## hexafluorobutadiene adsorbed on bare RuAl(110), coverage 1.00 per nm², intact
r2SCAN+rVV10 results
remark: at best metastable, as a reacted form is lower in r2SCAN+rVV10
shortest C-Ru bond length between adsorbate and surface: 2.08 Å
maximum adsorption-induced C–C bond length change: 0.111 Å
largest C-F bond length change upon adsorption: 0.059 Å

## reaction Ir(chd)* + O* → Ir(cyclo[CH2CHCHCHCHCH])* + OH* on Ir(211), chd: 1,3-cyclohexadiene
rev-vdW-DF2 results
C–H distance in the transition state, breaking bond: 1.36 Å
forming H-O bond distance at the TS: 1.25 Å
absolute value of the transition-state imaginary frequency, frozen slab: 1417 cm-1
Bader charge on the adsorbate in the transition state (net): -0.35 e
ΔE_ZPE‡ for the forward reaction: -0.10 eV

## gas-phase dissociative ionization e⁻ + Y(MeCp)2 → Y(MeCp) + MeCp⁺ + 2 e⁻
ωB97M-V//ωB97X-D3(BJ) results
remark: not checked against measurements; a ground state's spin is unsure
thermochemical threshold E_th(0 K): 12.03 eV

## N on O's site in amorphous InGaZnO4 of low density (5.53 g/cm³), at an O site originally bonded to Ga at 1.83 Å, Zn at 1.98 Å, In at 2.16 Å, Zn at 2.49 Å
HSE06 (relaxed in HSE06) results
remark: a learned potential made the glass; not checked against measurements, and a related check on crystals missed; the RPA puts such levels lower in energy; one site in one model
(-/+) CTL below the CBM: 1.14 eV

## MoOI2 adsorbed on the Si-terminated (10-11) surface of hexagonal MoSi2
RPBE//rev-vdW-DF2 results
remark: the same calculation in rev-vdW-DF2 missed its lab check on binding energies
adsorption Gibbs free energy ΔG_ads(T, p) at T = 200 °C and p = 10 Pa, harmonic approximation: -1.33 eV
adsorption Gibbs free energy ΔG_ads(T, p) at T = 300 °C and p = 10 Pa, harmonic approximation: -1.01 eV
adsorption Gibbs free energy ΔG_ads(T, p) at T = 400 °C and p = 10 Pa, harmonic approximation: -0.70 eV

## H2S adsorbed on α-cristobalite SiO2(101) with 4.9 Si-CH3 per nm², coverage 0.61 per nm², intact
ωB97M-V//r2SCAN+rVV10 results
remark: not checked against measurements
adsorption energy, negative when adsorption is favourable: -0.23 eV

## cyclo[C(CH2CH3)(O)CCCCH](ads) on Ru(10-15)
optB88-vdW//rev-vdW-DF2 results
remark: the same calculation in rev-vdW-DF2 missed its lab check
E_form (ref. CH4(g), H2O(g), H2(g)): 6.70 eV

## the aqueous cleavage of the Si-O bond of Si(OPO(OH)2)(OSiH3)2-OSiH3 (a cluster model of SiO2) by F⁻, 3 further explicit waters, etchant at 1 mol/L, associative path
LC-ωPBE-D3(BJ)/SMD//B3LYP-D4 results
remark: this method missed its lab check; the change with temperature is unreliable
log10 of the Eyring rate constant per bond (s⁻¹) at 80 °C and 1 M etchant: 8.6

## clean TiN(100) vs. a-HfO2 with 6.7 OH/nm², initial uptake of tetrakis(dimethylamido)hafnium after the inhibitor bis(dimethylamino)dimethylsilane (100 Pa; a full layer wherever it stays), precursor at 10 Pa
transition-state theory on rev-vdW-DF2//r2SCAN+rVV10 (no better than guessing on published processes) results
remark: this method missed its lab check on sticking probabilities; first steps on ideal surfaces, not a film's selectivity; one patch of a glass that a learned potential made; the limits are for a further step that takes 1 s or no time; this approach missed its lab check on selectivity; uptake on HfO2 is rough; uptake on TiN(100) is rough
log₁₀ of uptake rate on TiN(100) over HfO2 (lower limit, 150 °C): 12.8
log₁₀ of uptake rate on TiN(100) over HfO2 (lower limit, 250 °C): 12.5
log₁₀ of uptake rate on TiN(100) over HfO2 (lower limit, 350 °C): 12.3
upper limit of log10 of the uptake rate on TiN(100) over that on HfO2 at 150 °C: 20.4
upper limit of log10 of the uptake rate on TiN(100) over that on HfO2 at 250 °C: 18.7
upper limit of log10 of the uptake rate on TiN(100) over that on HfO2 at 350 °C: 17.5

## bare MgO(100), reaction Mg* + 2 CH3OH(g) → Mg vacancy holding 2 H + Mg(OCH3)2(g) at a top Mg atom (originally bonded to 5 O), 1.41 nm² cell
ωB97M-V//r2SCAN+rVV10 results
remark: r2SCAN+rVV10 missed its lab check on which materials etch
net reaction energy per atom removed: 2.84 eV

## trinickel silicide (Ni3Si) (Pm-3m, cubic), nickel self-interstitial
PBEsol + transition-state theory with r2SCAN vibrations results
remark: the same calculation in r2SCAN missed its lab check on diffusion in compounds
base-10 logarithm of the defect diffusivity in cm²/s at 300 °C: -4.9

## a-HfO2 surface, F surface density 6.7 nm⁻², ligand transfer F* + SiCl4 → Cl* + SiFCl3, which hands Cl to a top Hf atom (originally bonded to 5 F and 1 O), 1.19 nm² cell
transition-state theory on RPBE//r2SCAN+rVV10 results
remark: r2SCAN+rVV10 missed its lab check on barriers; one patch of a glass that a learned potential made; the surface is metastable, as it has a lower form
log10 of the gas-surface reaction rate per open site in s⁻¹ at 1 Torr and 150 °C, gas phase as the initial state: -13.1
log10 of the gas-surface reaction rate per open site in s⁻¹ at 1 Torr and 250 °C, gas phase as the initial state: -10.5
log10 of the gas-surface reaction rate per open site in s⁻¹ at 1 Torr and 350 °C, gas phase as the initial state: -8.7